| Formula | Symmetry | System | Method | Remark | Result |
|---|---|---|---|---|---|
| MoFe$_3$ | Pm$\bar{3}$m | - | MACE-MPA-0 (machine-learned potential) | - | shear modulus (Hill average) 63.14 GPa; Young's modulus (Hill average) 168.9 GPa; elastic constant C11 206.1 GPa; elastic constant C12 157.1 GPa; elastic constant C44 116.4 GPa; Poisson's ratio (Hill average) 0.338 |
| MgHf$_3$N$_4$ | Pm$\bar{3}$m | - | BLYP | - | volume 11.7 Å³/atom |
| Zr2OsCo | R-3m | +1.5% biaxial strain in the (110) plane | PBEsol | not the ground state | volume 16.7 Å³/atom |
| ordered Mg$_{0.25}$Hg$_{0.5}$Zn$_{0.25}$O | Pmm2 | on the lattice of MgCd2ZnO4 | r2SCAN+D3(BJ) | - | mean distance to the nearest neighbour 2.133 Å; mean distance from the Hg site to its 5 nearest neighbours 2.195 Å |